compound	symmetry	case	method	remark	result
ordered MgSe0.75S0.25	#160	temperature: 300, mass of: Mg, mass: 67.0	Boltzmann equation in r2SCAN, with Mg's mass set to 67	-	Tr(κph)/3 at T = 300 K from the phonon Boltzmann equation at the r2SCAN level, with one atomic species assigned a different mass 12.54 W/m·K; largest principal value of the r2SCAN BTE lattice thermal conductivity tensor at 300 K with the mass of one element artificially altered 13.51 W/m·K; smallest principal component of the lattice thermal conductivity tensor at 300 K from the Boltzmann transport equation with r²SCAN and a modified mass for one element 10.60 W/m·K; ratio of κph along the most conductive direction to that along the least conductive at 300 K with one element assigned a different mass (Boltzmann transport, r²SCAN meta-GGA) 1.27; κ_lat (avg., isotopically pure, 300 K, r2SCAN-BTE, mass of one element modified) 13.24 W/m·K; average frequency-normalised phonon broadening at 300 K from Boltzmann transport in r2SCAN with a modified mass for one element 0.97 %
Cu2MgSiTe4	I-42m	temperature: 300, mass of: Te, mass: 32.1	Boltzmann equation in r2SCAN, with Te's mass set to 32.1	-	Tr(κph)/3 at T = 300 K from the phonon Boltzmann equation at the r2SCAN level, with one atomic species assigned a different mass 6.11 W/m·K; largest principal value of the r2SCAN BTE lattice thermal conductivity tensor at 300 K with the mass of one element artificially altered 6.53 W/m·K; smallest principal component of the lattice thermal conductivity tensor at 300 K from the Boltzmann transport equation with r²SCAN and a modified mass for one element 5.28 W/m·K; ratio of κph along the most conductive direction to that along the least conductive at 300 K with one element assigned a different mass (Boltzmann transport, r²SCAN meta-GGA) 1.24; κ_lat (avg., isotopically pure, 300 K, r2SCAN-BTE, mass of one element modified) 6.18 W/m·K; average frequency-normalised phonon broadening at 300 K from Boltzmann transport in r2SCAN with a modified mass for one element 2.41 %
InO	#139	temperature: 300, mass of: O, mass: 115.0	Boltzmann equation in r2SCAN, with O's mass set to 115	-	Tr(κph)/3 at T = 300 K from the phonon Boltzmann equation at the r2SCAN level, with one atomic species assigned a different mass 16.92 W/m·K; largest principal value of the r2SCAN BTE lattice thermal conductivity tensor at 300 K with the mass of one element artificially altered 18.96 W/m·K; smallest principal component of the lattice thermal conductivity tensor at 300 K from the Boltzmann transport equation with r²SCAN and a modified mass for one element 12.85 W/m·K; ratio of κph along the most conductive direction to that along the least conductive at 300 K with one element assigned a different mass (Boltzmann transport, r²SCAN meta-GGA) 1.48; κ_lat (avg., isotopically pure, 300 K, r2SCAN-BTE, mass of one element modified) 16.95 W/m·K; average frequency-normalised phonon broadening at 300 K from Boltzmann transport in r2SCAN with a modified mass for one element 1.22 %
ordered Hg0.5Zn0.5S	#115	temperature: 300, mass of: S, mass: 79.0	Boltzmann equation in r2SCAN+rVV10, with S's mass set to 79	-	Tr(κph)/3 at T = 300 K from the phonon Boltzmann equation at the r2SCAN level, with one atomic species assigned a different mass 1.79 W/m·K; largest principal value of the r2SCAN BTE lattice thermal conductivity tensor at 300 K with the mass of one element artificially altered 2.16 W/m·K; smallest principal component of the lattice thermal conductivity tensor at 300 K from the Boltzmann transport equation with r²SCAN and a modified mass for one element 1.04 W/m·K; ratio of κph along the most conductive direction to that along the least conductive at 300 K with one element assigned a different mass (Boltzmann transport, r²SCAN meta-GGA) 2.07; κ_lat (avg., isotopically pure, 300 K, r2SCAN-BTE, mass of one element modified) 1.80 W/m·K; average frequency-normalised phonon broadening at 300 K from Boltzmann transport in r2SCAN with a modified mass for one element 4.80 %
stannite Cu2ZnSiTe4	I-42m	temperature: 300, grain: 20, mass of: Te, mass: 31.0	Boltzmann equation in r2SCAN, with Te's mass set to 31	-	Tr(κph)/3 at T = 300 K from the phonon Boltzmann equation at the r2SCAN level, with one atomic species assigned a different mass 10.13 W/m·K; largest principal value of the r2SCAN BTE lattice thermal conductivity tensor at 300 K with the mass of one element artificially altered 10.78 W/m·K; smallest principal component of the lattice thermal conductivity tensor at 300 K from the Boltzmann transport equation with r²SCAN and a modified mass for one element 8.81 W/m·K; ratio of κph along the most conductive direction to that along the least conductive at 300 K with one element assigned a different mass (Boltzmann transport, r²SCAN meta-GGA) 1.22; κ_lat (avg., isotopically pure, 300 K, r2SCAN-BTE, mass of one element modified) 10.41 W/m·K; average frequency-normalised phonon broadening at 300 K from Boltzmann transport in r2SCAN with a modified mass for one element 1.95 %
ordered CdSe0.75S0.25	#160	temperature: 300, mass of: Cd, mass: 200.6	Boltzmann equation in r2SCAN, with Cd's mass set to 200.6	-	Tr(κph)/3 at T = 300 K from the phonon Boltzmann equation at the r2SCAN level, with one atomic species assigned a different mass 5.26 W/m·K; largest principal value of the r2SCAN BTE lattice thermal conductivity tensor at 300 K with the mass of one element artificially altered 5.31 W/m·K; smallest principal component of the lattice thermal conductivity tensor at 300 K from the Boltzmann transport equation with r²SCAN and a modified mass for one element 5.24 W/m·K; ratio of κph along the most conductive direction to that along the least conductive at 300 K with one element assigned a different mass (Boltzmann transport, r²SCAN meta-GGA) 1.01; κ_lat (avg., isotopically pure, 300 K, r2SCAN-BTE, mass of one element modified) 5.46 W/m·K; average frequency-normalised phonon broadening at 300 K from Boltzmann transport in r2SCAN with a modified mass for one element 1.06 %
full-Heusler Fe2TiSi	-	temperature: 300, mass of: Si, mass: 119.0	Boltzmann equation in r2SCAN, with Si's mass set to 119	-	Tr(κph)/3 at T = 300 K from the phonon Boltzmann equation at the r2SCAN level, with one atomic species assigned a different mass 32.11 W/m·K; largest principal value of the r2SCAN BTE lattice thermal conductivity tensor at 300 K with the mass of one element artificially altered 32.11 W/m·K; smallest principal component of the lattice thermal conductivity tensor at 300 K from the Boltzmann transport equation with r²SCAN and a modified mass for one element 32.11 W/m·K; ratio of κph along the most conductive direction to that along the least conductive at 300 K with one element assigned a different mass (Boltzmann transport, r²SCAN meta-GGA) 1.00; κ_lat (avg., isotopically pure, 300 K, r2SCAN-BTE, mass of one element modified) 35.41 W/m·K; average frequency-normalised phonon broadening at 300 K from Boltzmann transport in r2SCAN with a modified mass for one element 0.30 %
Cu2HgGeSe2S2	C2	temperature: 300, mass of: Hg, mass: 112.4	Boltzmann equation in r2SCAN, with Hg's mass set to 112.4	without scattering by electrons	Tr(κph)/3 at T = 300 K from the phonon Boltzmann equation at the r2SCAN level, with one atomic species assigned a different mass 1.88 W/m·K; largest principal value of the r2SCAN BTE lattice thermal conductivity tensor at 300 K with the mass of one element artificially altered 2.19 W/m·K; smallest principal component of the lattice thermal conductivity tensor at 300 K from the Boltzmann transport equation with r²SCAN and a modified mass for one element 1.66 W/m·K; ratio of κph along the most conductive direction to that along the least conductive at 300 K with one element assigned a different mass (Boltzmann transport, r²SCAN meta-GGA) 1.32; κ_lat (avg., isotopically pure, 300 K, r2SCAN-BTE, mass of one element modified) 1.89 W/m·K; BTE-calculated LTC along the a axis at 300 K using r2SCAN with one element assigned a different mass 1.81 W/m·K